Simulation summary

According to harmonic transition-state theory on r2SCAN+rVV10//rev-vdW-DF2, Ru(acac)3* → Ru(acac)2* + acac* on C$_{2}$H$_{5}$-modified Ru(0001) (C$_{2}$H$_{5}$ coverage 3.1 nm⁻²) (1.59 nm² cell, acac: acetylacetonate) (remark: the same calculation in rev-vdW-DF2 missed its lab check on clean surfaces' barriers; a lower path may have been missed; only an estimate, as no saddle converged; may be too fast, as any rise to the separated fragments isn't counted) has a lg(k$_{fwd}$/s⁻¹) at 200 °C of -3.3, a lg(k$_{fwd}$/s⁻¹) at 300 °C of -0.3 and a lg(k$_{fwd}$/s⁻¹) at 400 °C of 1.8.
At the harmonic transition-state theory on RPBE//rev-vdW-DF2 level, the reaction CF3* → CF2* + F* on Ir(100) shows a lg(k$_{fwd}$/s⁻¹) at 200 °C of 8.9, a lg(k$_{fwd}$/s⁻¹) at 300 °C of 9.6, a lg(k$_{fwd}$/s⁻¹) at 400 °C of 10.0 and a 300 °C reverse rate constant per site at unit coverages, log10(k/s⁻¹) of 7.7.
According to harmonic transition-state theory on r2SCAN+rVV10//rev-vdW-DF2, the reaction Mo(CH2CHCH2)Cp(CO)2* → Mo(CH2CHCH2)Cp(CO)* + CO* on Mo(321) precovered with 6.6 CO per nm² (supercell area of 1.67 nm²) (remark: the same calculation in rev-vdW-DF2 missed its lab check on clean surfaces' barriers; an adsorbate's ring lies on the surface, and has nearly left its metal; the saddle has no imaginary mode on a rigid slab; the saddle is mainly another motion than the bond's breaking; may be too fast, as any rise to the separated fragments isn't counted) has a lg(k$_{fwd}$/s⁻¹) at 200 °C of 11.5, a lg(k$_{fwd}$/s⁻¹) at 300 °C of 11.7 and a lg(k$_{fwd}$/s⁻¹) at 400 °C of 11.9.
At the harmonic transition-state theory on rev-vdW-DF2 level, Rh(hfac)(CO)$_{2}$(ads) → Rh(CF$_{3}$C(O)CC(CF$_{3}$)O)(CO)$_{2}$(ads) + H(ads) on Rh(111) bearing 4.5 C$_{2}$H$_{5}$ per square nanometre (1.57 nm² cell, hfac: hexafluoroacetylacetonate) (remark: this method missed its lab check on clean surfaces' barriers; the barrier may be too high, as the path starts above the reactants' lowest state; may be too fast, as any rise to the separated fragments isn't counted) shows a lg(k$_{fwd}$/s⁻¹) at 200 °C of -2.5, a lg(k$_{fwd}$/s⁻¹) at 300 °C of 0.1, a lg(k$_{fwd}$/s⁻¹) at 400 °C of 1.9 and a log10 of the reactive sticking coefficient at 300 °C, neglecting site blocking by the layer of -0.1.